Simulation summary

[r²SCAN] triclinic CuAg3In2 (space group P1): V/N = 17.9 Å³ per atom
[r²SCAN] Mo2RuNi (space group P4/mmm): V/N = 13.8 Å³ per atom
[r²SCAN] tetragonal Cs2ThBr5I (space group I4mm), +1.6% uniaxial strain along [100], other dimensions held (remark: without LO-TO splitting): highest optical phonon frequency at Γ = 187 cm^-1
[PBEsol] CsGaCdBr6 (space group P312): softest optical mode frequency at q = 0 (negative if unstable) = 32.41 cm^-1, mean clamped-ion dielectric constant = 3.318, zero-frequency electronic refractive index (directional average) = 1.822, birefringence Δn (ne − no) = -0.184
[r2SCAN+SOC] rhombohedral HgGa4Sb4Te (space group R3m), +2% uniaxial strain along [11-20]: calculated energy gap = 0.00 eV
[HSE06+D3(BJ)] VZnBr4 (space group C2/m), on the lattice of VCdBr4: softest optical mode frequency at q = 0 (negative if unstable) = 68.61 cm^-1
[PET-OMAD-S (machine-learned potential)] tetragonal SrMg2InGe (space group I4mm): compression modulus = 41 GPa
[LDA] rhombohedral Al4N2PAs (space group R3m): average DOS within approximately ±0.2 eV of the Fermi level = 0.091 states/eV per atom